First-principles data

At the DFT-r2SCAN level, the (100) surface of TlIn3S5 [C2/m] (ending in TlS over In, from the bulk band edges) shows an ionization potential of 6.25 eV.

At the DFT-r2SCAN level, a neutral Cr vacancy in TiCr2AlC2 [P63/mmc] (Cr-rich) shows an energy of formation of 3.48 eV.

At the DFT-r2SCAN level, Al on Ge's site next to a vacancy of O in alpha-quartz GeO2 [P3121] shows a binding energy (positive = bound) for Al_Ge^- + V_O^2+ ⇌ (Al_Ge-V_O)^+ of 1.60 eV, a binding energy (positive = bound) for Al_Ge^- + V_O^+ ⇌ (Al_Ge-V_O)^0 of 1.35 eV and a binding energy (positive = bound) for Al_Ge^- + V_O^0 ⇌ (Al_Ge-V_O)^- of -0.41 eV.

According to DFT-HSE06, Pm incorporated on the Ba sublattice (Pm_Ba) in orthorhombic barium orthosilicate [Pnma, no. 62] (site 4c at 0.01 0.25 0.19) (remark: 4f levels left out) has a donor level (+/0) above E_v of 5.79 eV, a donor level (+/0) below E_c of 0.63 eV, a triple acceptor level (2-/3-) above E_v of 6.12 eV and a triple acceptor level (2-/3-) below E_c of 0.30 eV.

At the DFT-r2SCAN level, the (100) surface of Ga2GeO4 [Ama2] (ending in half a plane of GeO over O) shows an outward shift δz of outer Ge atoms with respect to mid-slab of -0.32 angstrom and an outward shift δz of outer O atoms with respect to mid-slab of -0.05 angstrom.

At the DFT-HSE06 level, F at an interstitial site (F_i) in bixbyite indium sesquioxide (remark: F_i(+1) can rearrange into a lower defect; F_i can rearrange into a lower defect) shows a donor level (+/0) above E_v of 0.24 eV and a donor level (+/0) below E_c of 2.36 eV.

According to DFT-HSE06, Cs2KVF6(01-12) surface [R-3m, no. 166] (a half-occupied layer of Cs termination above F, from the bulk band edges) has an electron affinity of 0.58 eV.

According to DFT-HSE06, zircon-type holmium orthovanadate(101) surface (Ho termination above 2 O, from the bulk band edges) (remark: 4f levels left out) has an ionization potential of 6.82 eV.

According to DFT-HSE06, LiMg4Ru2H13(10-11) surface [P63/mmc, no. 194] (MgH termination above MgH3, from the bulk band edges) has an ionization potential of 6.36 eV.

At the r2SCAN+U level, a random alloy of NiMgGeO4 [Fd-3m] shows a mixing enthalpy of -7.0 meV/atom, a mixing enthalpy interaction parameter of -0.099 eV per shared site, a net spin moment m_s of 0.00 μ_B/atom, a crystallographic density D_x of 5.21 g cm⁻³ and a unit-cell volume increase over the Vegard value of -0.1 %.

At the DFT-HSE06 level, a Zr antisite on the Ba site (Zr_Ba) in NZP-type BaZr4(PO4)6 shows a double donor level (2+/+) above E_v of 3.42 eV, a double donor level (2+/+) below E_c of 3.01 eV, a donor level (+/0) above E_v of 4.41 eV and a donor level (+/0) below E_c of 2.02 eV.

At the DFT-r2SCAN level, a self-trapped electron in MgBeO2 [Pna21] (remark: no self-trapped carrier was found) shows an energy gain upon self-trapping of 0.00 eV.